According to PBE, HfMoN2 (space group P-6m2, No. 187) has a ΔEf of -0.93 eV per atom. According to r2SCAN+D3(BJ), SnMoS4 (space group Cm) has a ΔEf of -0.46 eV per atom. At the PET-MAD-S 1.6 (machine-learned potential) level, In3NPAs (space group P3m1) shows a ΔEf of -0.11 eV per atom. According to PBE, K2AgF4 (space group I4/mmm) (remark: doubtful: it includes the strain energy of another functional's geometry) has a ΔEf of -2.08 eV per atom. According to revPBE, HfTi2VO8 (space group Cmm2, No. 35) (remark: doubtful: it includes the strain energy of another functional's geometry) has a ΔEf of -2.92 eV per atom. According to SevenNet-l3i5 (machine-learned potential), ReTe2 (space group Pa-3, No. 205) (remark: doubtful: it includes the strain energy of another functional's geometry) has a ΔEf of 0.10 eV per atom. At the PW91 level, VW (space group Cmmm) (remark: doubtful: it includes the strain energy of another functional's geometry) shows a ΔEf of -0.07 eV per atom. At the r2SCAN level, Fe3Ni5 (space group Pmm2) (remark: doubtful: it includes the strain energy of another functional's geometry) shows a ΔEf of -0.04 eV per atom. According to PBE, MoNbN (space group P3m1, No. 156) (remark: doubtful: it includes the strain energy of another functional's geometry) has a ΔEf of -0.46 eV per atom. At the PBEsol level, Li2Co3VO8 (space group R-3m) shows a ΔEf of -1.71 eV per atom. At the PBE level, CrFeHfSn2 (space group P21/c, No. 14) shows a ΔEf of 0.04 eV per atom. At the PBEsol level, Cr2AgTe4 (space group Fd-3m, No. 227) shows a ΔEf of -0.14 eV per atom. According to PBE, ZrWGe2 (space group Immm, No. 71) has a ΔEf of -0.06 eV per atom. According to MS2, IrPt3Ge4 (space group Pm, No. 6) (remark: doubtful: it includes the strain energy of another functional's geometry) has a ΔEf of -0.50 eV per atom. According to PBEsol, HfTi3AlN3 (space group P-3m1, No. 164) (remark: doubtful: it includes the strain energy of another functional's geometry) has a ΔEf of -1.59 eV per atom. At the PBE+rVV10L level, ZrHf2S6 (space group P-3m1, No. 164) (remark: doubtful: it includes the strain energy of another functional's geometry) shows a ΔEf of -1.64 eV per atom.